Q: What does PET-OMat-S (machine-learned potential) give for Ca₄SbBr₅ (space group C2/m)?
A: The volume is 34.7 Å³ per atom.

Task: estimate the PET-MAD-S 1.6 (machine-learned potential) result for IrCoW₂ (space group Pmma) (biaxial ε_∥ = -0.75%, (010) plane).
Answer: volume 13.8 Å³ per atom

Task: estimate the r²SCAN result for BeRb₄AsP (space group R3m).
Answer: volume 37.4 Å³ per atom

Q: What does GGA-PBEsol give for Zn₂Cd₂MgO₅ (space group C2)?
A: The volume is 13.5 Å³ per atom.